{"compound": "Ra₂SrPo₃(101̄0) surface", "space_group": "#164", "system": "film thickness 4.4 Å", "method": "DFT (PBEsol)", "electron affinity χ [eV]": 4.18}
{"compound": "TaNiGe(100) surface", "space_group": "#62", "system": "film thickness 9.3 Å", "method": "r2SCAN+rVV10", "work function Φ [eV]": 4.92}
{"compound": "MnSnSe₄", "space_group": "#10", "method": "HSE06 hybrid DFT", "electronic density of states near the Fermi level (within about 0.2 eV) [states/eV per atom]": 0.106, "spin polarization near the Fermi level [%]": 82.96, "largest local spin magnetic moment μ_spin [μB]": 3.798}
{"compound": "CsSrF3", "space_group": "P4/mbm", "system": "neutral F vacancy (4-fold site), 40-atom cell", "method": "DFT (PBEsol)", "total spin moment per cell [μB]": 1, "largest local spin magnetic moment μ_spin [μB]": 0.026}
{"compound": "Sc₂ZrNiCu₂AlGa₂", "space_group": "#38", "method": "r2SCAN meta-GGA", "formation energy from the elements [eV per atom]": -0.58}
{"compound": "Ga6PAs5", "space_group": "R3", "system": "neutral Ga vacancy (site 3 of 4), 24-atom cell", "method": "r2SCAN meta-GGA", "average outward relaxation of the first-neighbor shell around the defect [Å]": -0.175, "max. displacement of host atoms [Å]": 0.206}
{"compound": "MnFeHfSi₂", "space_group": "#119", "method": "HSE06 hybrid DFT", "remark": "doubtful: it includes the strain energy of another functional's geometry", "formation energy from the elements [eV per atom]": -0.35}
{"compound": "Al8C3N4", "space_group": "R-3m", "system": "Mn substituting for Al (next to 1 C and 3 N), 1 in 24", "method": "r2SCAN meta-GGA", "lattice parameter a [Å]": 3.228, "c-axis lattice parameter [Å]": 55.18, "mean distance between the dopant and its 4 nearest neighbours [Å]": 2.046, "per-atom volume change ΔV/V_0 [%]": 0.583}
{"compound": "MgZn₅O₆(100) surface", "space_group": "#12", "system": "film thickness 6.4 Å", "method": "HISS", "theoretical minimum direct energy gap [eV]": 3.401}
{"compound": "Co6GaAl5", "space_group": "Cmmm", "system": "(010) surface, 6.0 Å film", "method": "DFT-LDA", "electronic density of states near the Fermi level (within about 0.2 eV) [states/eV per atom]": 0.938}
{"compound": "Mo₁₂Co₃Ir", "space_group": "#202", "method": "r2SCAN meta-GGA", "magnetic moment [Bohr magnetons per atom]": 0.43}
{"compound": "Rb₃K₂CuAs₂", "space_group": "#166", "method": "DFT (PBEsol)", "remark": "doubtful", "one-third of the trace of the high-frequency dielectric tensor": 6.573, "long-wavelength refractive index n_∞ averaged over polarisation directions": 2.564}